Calculated properties

When sodium incorporated on the calcium sublattice in tetragonal barium calcium iridium nitride (BaCaIr2N2) [P-4m2] (1 of 4 replaced) is calculated with PBEsol (remark: doubtful), the density of states within about 0.4 eV of the Fermi level is 0.423 states/eV per atom.
When triclinic scandium vanadium iron oxide (Sc4VFe3O12) [P-1] is calculated with GAM, the density of states within about 0.4 eV of the Fermi level is 0.532 states/eV per atom, the spin polarisation near the Fermi level is -27.98 % and the largest spin moment on one atom is 3.931 μB.
We ran PBEsol on nickel incorporated on the silver sublattice (6-fold site) in hexagonal intermetallic MgLaAg [P-62m] (1 of 9 replaced) and found that its density of states within about 0.4 eV of the Fermi level is 0.973 states/eV per atom.
When vanadium incorporated on the tin sublattice (10-fold site) in rhombohedral intermetallic Ni2AuSn4 [R-3m] (1 of 16 replaced) is calculated with HSE06, the density of states within about 0.4 eV of the Fermi level is 0.302 states/eV per atom, the spin polarisation near the Fermi level is 5.83 %, the net spin moment of the cell is 2.697 μB and the largest spin moment on one atom is 2.382 μB.
We ran MGGAC on a neutral Ti vacancy in TiAl [I41/amd] (36-atom cell) and found that its density of states within about 0.4 eV of the Fermi level is 0.648 states/eV per atom.
When cobalt incorporated on the rhodium sublattice in cubic intermetallic V6RhPt [Pm-3] (1 of 4 replaced) is calculated with HSE06, the density of states within about 0.4 eV of the Fermi level is 0.742 states/eV per atom.
We ran r2SCAN on monoclinic intermetallic Nb2Co2Al [C2/m] and found that its density of states within about 0.4 eV of the Fermi level is 0.920 states/eV per atom.
When trigonal SnAgAuInBi [P3m1] is calculated with PBEsol+D3(BJ), the density of states within about 0.4 eV of the Fermi level is 0.402 states/eV per atom.
We ran HSE06 on tungsten incorporated on the zirconium sublattice (site 1 of 2) in monoclinic hafnium zirconium carbide (HfZr4C5) [C2/m] (1 of 12 replaced) and found that its density of states within about 0.4 eV of the Fermi level is 0.143 states/eV per atom.
When Ta substituting for Nb (site 1 of 2) in Nb4W5Mo [P4/mmm] (25% Ta) is calculated with HSE12, the density of states within about 0.4 eV of the Fermi level is 0.461 states/eV per atom.
When monoclinic palladium indium fluoride (Pd2InF8) [C2/m] is calculated with HSE06, the density of states within about 0.4 eV of the Fermi level is 0.126 states/eV per atom.
We ran r2SCAN+rVV10 on tantalum incorporated on the molybdenum sublattice in trigonal intermetallic TiNbMo [P3m1] (1 of 9 replaced) and found that its density of states within about 0.4 eV of the Fermi level is 1.099 states/eV per atom.
When trigonal Ti6NO2 [P-31m] is calculated with r2SCAN, the density of states within about 0.4 eV of the Fermi level is 0.629 states/eV per atom.
We ran PBEsol on silicon incorporated on the germanium sublattice in tetragonal Mn2FeGeN [I4/mcm] (1 of 8 replaced) and found that its density of states within about 0.4 eV of the Fermi level is 0.986 states/eV per atom, its spin polarisation near the Fermi level is -4.72 % and its largest spin moment on one atom is 0.486 μB.
When a neutral W-on-Ta antisite (6-fold site) in TaWS3Te [P1] (24-atom cell) is calculated with rVV10, the density of states within about 0.4 eV of the Fermi level is 0.398 states/eV per atom.
When a neutral zirconium vacancy (site 1 of 3) in trigonal Hf3Zr3C2N4 [P3m1] (supercell of 36 atoms) is calculated with r2SCAN, the density of states within about 0.4 eV of the Fermi level is 0.237 states/eV per atom.
We ran vdW-DF-cx on tungsten incorporated on the molybdenum sublattice (site 2 of 4) in rhombohedral intermetallic TaMo7 [R-3m] (1 of 28 replaced) and found that its density of states within about 0.4 eV of the Fermi level is 0.540 states/eV per atom.
We ran MN12-SX on Au substituting for Al in NiAs-type AlP [P63/mmc] (1 in 18) and found that its density of states within about 0.4 eV of the Fermi level is 0.156 states/eV per atom.
We ran LDA on Mg4La5Al [P4/mmm] and found that its density of states within about 0.4 eV of the Fermi level is 1.017 states/eV per atom.
When a neutral niobium vacancy (next to 4 S and 2 Se) in orthorhombic NbMoS2Se2 [Imm2] (supercell of 24 atoms) is calculated with HSE06, the density of states within about 0.4 eV of the Fermi level is 0.196 states/eV per atom.
We ran BEEF-vdW on a neutral interstitial lithium atom in trigonal Pt4SSe7 [P3m1] (supercell of 36 atoms) and found that its density of states within about 0.4 eV of the Fermi level is 0.300 states/eV per atom.
When tetragonal intermetallic Ta3W2Mo [P4/mmm] is calculated with BLYP, the density of states within about 0.4 eV of the Fermi level is 0.747 states/eV per atom.
When monoclinic calcium niobium oxide (Ca2Nb3O8) [C2/m] is calculated with r2SCAN (remark: doubtful: a missing or small moment may come from starting with too little spin, or none), the density of states within about 0.4 eV of the Fermi level is 0.278 states/eV per atom.
When Li substituting for Mg in CaMg2Pt [Pnma] (1 in 16) is calculated with OFR2, the density of states within about 0.4 eV of the Fermi level is 0.483 states/eV per atom.